Simulation summary

Bi2Cu2S4SeSr2Te [Amm2, No. 38] was studied in MN15 (remark: doubtful: it includes the strain energy of another functional's geometry), where its alloy formation enthalpy from the Cmcm parent compounds SrBiCuS2Se and SrBiCuS2Te equals 5.026 meV/atom.